Q: What does mBEEF give for tetragonal Sr2Pt4Ga3Sn (space group P-4m2)?
A: The DOS within ~0.4 eV of E_F is 0.458 states/eV per atom.

Task: estimate the PBEsol result for pyrite-type IrO2.
Answer: DOS within ~0.4 eV of E_F 0.607 states/eV per atom

Q: What does PBEsol give for a neutral Sr interstitial (Sr_i) in tetragonal SrZr2Pt2 (space group I4/mmm) (simulation box of 25 atoms) (remark: doubtful: the average over energy may be far from the value at the Fermi level itself, and can even change the other way)?
A: The DOS within ~0.4 eV of E_F is 0.604 states/eV per atom.

Q: What does MS-B86bl give for trigonal MgRh3In2 (space group P-3m1)?
A: The DOS within ~0.4 eV of E_F is 0.292 states/eV per atom.

Q: What does r²SCAN give for a neutral Ta vacancy (3-fold site) in Ta3GaC2 (space group P63/mmc) (48-atom cell)?
A: The DOS within ~0.4 eV of E_F is 0.251 states/eV per atom.

Q: What does rev-vdW-DF2 give for a substitutional Ti impurity at the Sn site (Ti_Sn) in monoclinic Pd6SnTe2 (space group Cm) (sublattice concentration 1/4)?
A: The DOS within ~0.4 eV of E_F is 0.465 states/eV per atom.

Q: What does OFR2 give for a neutral Ag vacancy (V_Ag) in tetragonal ScPd9Ag2 (space group P4/mmm) (simulation box of 24 atoms)?
A: The DOS within ~0.4 eV of E_F is 0.893 states/eV per atom.

Q: What does r2SCAN+SOC give for monoclinic Sc5MoN6 (space group C2/m)?
A: The DOS within ~0.4 eV of E_F is 0.379 states/eV per atom.

Task: estimate the HSE06 result for a neutral La-on-Au antisite defect (La_Au) in tetragonal La2Rh2Au (space group P4/mbm) (simulation box of 30 atoms).
Answer: DOS within ~0.4 eV of E_F 0.479 states/eV per atom

Q: What does WC give for tetragonal Ag3Cu (space group P4/nmm)?
A: The DOS within ~0.4 eV of E_F is 0.284 states/eV per atom.

Task: estimate the r2SCAN+D3(BJ) result for NbSn3S7Se (space group P3m1).
Answer: DOS within ~0.4 eV of E_F 0.194 states/eV per atom

Task: estimate the HSE06 result for a neutral vanadium-on-Hf antisite defect in tetragonal HfV2Ga4 (space group I4/mmm) (simulation box of 28 atoms).
Answer: DOS within ~0.4 eV of E_F 0.304 states/eV per atom, spin polarisation in the vicinity of the Fermi level 8.01 %, total spin magnetic moment of the cell 1.191 μ_B and largest local spin magnetic moment μ_spin 2.670 μ_B

Task: estimate the r²SCAN result for Zr substituting for Nb (6-fold site) in Nb3Si2 (space group P4/mbm) (1 in 18).
Answer: DOS within ~0.4 eV of E_F 0.526 states/eV per atom

Task: estimate the PBEsol result for tetragonal RhCo5Pt2 (space group I4/mmm).
Answer: DOS within ~0.4 eV of E_F 1.254 states/eV per atom, spin polarisation in the vicinity of the Fermi level -41.03 % and largest local spin magnetic moment μ_spin 1.871 μ_B

Q: What does r2SCAN+D3(BJ)-ATM give for monoclinic Ir6Cu6Al11Ga (space group Cm) (pair in the far arrangement)?
A: The DOS within ~0.4 eV of E_F is 0.089 states/eV per atom.

Q: What does rSCAN give for a neutral C vacancy (V_C) in cubic Ge7C (space group P-43m) (simulation box of 32 atoms)?
A: The DOS within ~0.4 eV of E_F is 0.300 states/eV per atom.